Calculated properties

[r²SCAN+D3(BJ)] hexagonal nickel disulphide (P6_3mc, No. 186), ε_[11-20] = -3.6%, uniaxial: average strain perpendicular to the loading direction = 1.228 %
[r2SCAN] EuGe2-type barium silicide, ε_[1-100] = -3%, uniaxial: average strain perpendicular to the loading direction = 0.910 %
[r2SCAN] tetragonal LuCoGa5 (P4/mmm, No. 123), ε_[110] = -0.8%, uniaxial: average strain perpendicular to the loading direction = 0.218 %
[r2SCAN] tetragonal yttrium platinum borocarbide (I4/mmm, No. 139), ε_[001] = +1%, uniaxial: average strain perpendicular to the loading direction = -0.250 %
[HSE06] CdAl4Sb4Se (R3m), -1.2% uniaxial strain along [11-20]: average strain perpendicular to the loading direction = 0.299 %
[r2SCAN] Ba2Pd6GaAs (R-3m), -1.5% uniaxial strain along [0001]: average strain perpendicular to the loading direction = 0.520 %
[r2SCAN] trigonal Ga3PAsSb (P3m1, No. 156), ε_[0001] = -1%, uniaxial: average strain perpendicular to the loading direction = 0.183 %
[HSE06] Ba4Zr3S10 (I4/mmm), +1.5% uniaxial strain along [110]: average strain perpendicular to the loading direction = -0.428 %